First-principles data

Q: What does transition-state theory on rev-vdW-DF2//r2SCAN+rVV10 give for MoO2Cl2 adsorbed on a full inhibitor layer of CF3COOH (bound by CF3COOH + NH2* → C2O2F3* + NH3; 3.4 per nm²), less one molecule per cell, on a-Si3N4 with 4.3 NH2/nm² and 4.3 NH/nm² (1.16 nm² periodic slab model) (remark: not checked against measurements; one patch of a glass that a learned potential made; the slab has a lower form; with estimated vibrations)?
A: The Arrhenius activation energy of molecular desorption (400 °C) is 0.77 eV, the log10 of the rate constant of molecular desorption in s⁻¹ (250 °C) is 10.5, the log10 of the rate constant of molecular desorption in s⁻¹ (400 °C) is 12.1 and the log10 of the rate constant of molecular desorption in s⁻¹ (550 °C) is 13.2.

Task: estimate the transition-state theory on r2SCAN+rVV10 result for WCl5 adsorbed on a full inhibitor layer of acetic acid (bound by AcOH → C2H3O2* + ½ H2; 7.4 per nm²) on bare W(110) surface (1.48 nm² periodic slab model) (remark: not checked against measurements; the adsorbed precursor is ionized, so this holds only at about one per cell; with estimated vibrations).
Answer: Arrhenius activation energy of molecular desorption (400 °C) 1.19 eV, log10 of the prefactor of molecular desorption in s⁻¹ (400 °C) 17.0, log10 of the rate constant of molecular desorption in s⁻¹ (250 °C) 5.5, log10 of the rate constant of molecular desorption in s⁻¹ (400 °C) 8.1 and log10 of the rate constant of molecular desorption in s⁻¹ (550 °C) 9.7

Task: estimate the transition-state theory on rev-vdW-DF2//r2SCAN+rVV10 result for 1,2-ethanedithiol adsorbed on amorphous HfO2 with 6.7 OH per 100 Å² of surface (1.19 nm² periodic slab model) (remark: not checked against measurements; one patch of a glass that a learned potential made).
Answer: Arrhenius activation energy of molecular desorption (250 °C) 0.96 eV, log10 of the rate constant of molecular desorption in s⁻¹ (150 °C) 5.8, log10 of the rate constant of molecular desorption in s⁻¹ (250 °C) 8.0, log10 of the rate constant of molecular desorption in s⁻¹ (350 °C) 9.5 and log10 of the rate constant of molecular desorption in s⁻¹ (450 °C) 10.5

Task: estimate the transition-state theory on rev-vdW-DF2//r2SCAN+rVV10 result for MoO2Cl2 adsorbed on amorphous MoO3 with 4.1 OH per nm² (a model of molybdenum's native oxide) (1.46 nm² cell) (remark: not checked against measurements; one patch of a glass that a learned potential made).
Answer: Arrhenius activation energy of molecular desorption (250 °C) 0.65 eV, log10 of the rate constant of molecular desorption in s⁻¹ (150 °C) 9.9, log10 of the rate constant of molecular desorption in s⁻¹ (250 °C) 11.4, log10 of the rate constant of molecular desorption in s⁻¹ (350 °C) 12.4 and log10 of the rate constant of molecular desorption in s⁻¹ (450 °C) 13.0

Q: What does transition-state theory on HSE06-D3(BJ)//r2SCAN+rVV10 give for MoCl5 adsorbed on a full inhibitor layer of methanethiol (bound by MeSH + OH* → CH3S* + H2O; 4.5 per nm²), less one molecule per cell, on amorphous Al2O3 with 7.2 OH per nm² (1.11 nm² cell) (remark: not checked against measurements; one patch of a glass that a learned potential made; the slab has a lower form; with estimated vibrations)?
A: The Arrhenius activation energy of molecular desorption (400 °C) is 1.85 eV, the log10 of the rate constant of molecular desorption in s⁻¹ (250 °C) is 1.6, the log10 of the rate constant of molecular desorption in s⁻¹ (400 °C) is 5.6 and the log10 of the rate constant of molecular desorption in s⁻¹ (550 °C) is 8.1.

Q: What does transition-state theory on rev-vdW-DF2//r2SCAN+rVV10 give for (ethylcyclopentadienyl)(pyrrolyl)ruthenium adsorbed on methylated amorphous SiO2 as a model for SiOCH, with 2.8 Si–CH3 nm⁻² and 1.4 OH nm⁻² (1.45 nm² periodic slab model) (remark: not checked against measurements; one patch of a glass that a learned potential made; the slab may have a lower form)?
A: The Arrhenius activation energy of molecular desorption (250 °C) is 0.92 eV, the log10 of the rate constant of molecular desorption in s⁻¹ (150 °C) is 7.5, the log10 of the rate constant of molecular desorption in s⁻¹ (250 °C) is 9.6, the log10 of the rate constant of molecular desorption in s⁻¹ (350 °C) is 11.0 and the log10 of the rate constant of molecular desorption in s⁻¹ (450 °C) is 12.0.

Q: What does transition-state theory on optB88-vdW//r2SCAN+rVV10 give for triethylaluminium adsorbed on a full inhibitor layer of (dimethylamino)trimethylsilane (bound by SiMe3(NMe2) → SiC5H14N* + ½ H2; 1.9 per nm²), less one molecule per cell, on bare Ru(0001) (1.57 nm² cell) (remark: not checked against measurements; with estimated vibrations)?
A: The Arrhenius activation energy of molecular desorption (250 °C) is 2.16 eV, the log10 of the rate constant of molecular desorption in s⁻¹ (150 °C) is -5.9, the log10 of the rate constant of molecular desorption in s⁻¹ (250 °C) is -0.9 and the log10 of the rate constant of molecular desorption in s⁻¹ (350 °C) is 2.4.

Q: What does transition-state theory on r2SCAN+rVV10 give for (dimethylamino)trimethylsilane adsorbed on bare C54-TiSi2(001) (1.57 nm² cell) (remark: not checked against measurements; includes a rearrangement of the surface; the slab has a lower form)?
A: The Arrhenius activation energy of molecular desorption (250 °C) is 1.10 eV, the log10 of the prefactor of molecular desorption in s⁻¹ (250 °C) is 19.2, the log10 of the rate constant of molecular desorption in s⁻¹ (150 °C) is 6.1, the log10 of the rate constant of molecular desorption in s⁻¹ (250 °C) is 8.6, the log10 of the rate constant of molecular desorption in s⁻¹ (350 °C) is 10.3 and the log10 of the rate constant of molecular desorption in s⁻¹ (450 °C) is 11.5.